Calculated properties

According to r2SCAN+rVV10 on rev-vdW-DF2 geometries, an ordered monolayer of the amine C12H27N (R-NH2 → RNH2*, R = dodecyl) on bare (101)-oriented anatase TiO2 substrate (remark: not checked against measurements; a small difference, which magnifies errors) has a differential reaction energy per molecule from 2.58 to 3.45 molecules/nm² (negative = favorable) of -1.9 eV and a differential reaction energy per molecule from 3.45 to 5.17 molecules/nm² (negative = favorable) of -2.0 eV. At the r2SCAN+rVV10 level, the reaction OH* + benzotriazole → C6H4N3* + H2O on amorphous SiO2 surface bearing 4.1 OH groups per nm² (1.45 nm² supercell) (remark: not checked against measurements; one patch of a glass that a learned potential made; the slab has a lower form) shows a reaction energy with the products still adsorbed, referenced to the separated reactants of -0.40 eV, a reaction energy to the fully separated products, referenced to the separated reactants of 0.19 eV and a reaction energy for desorption of the gaseous product of 0.60 eV.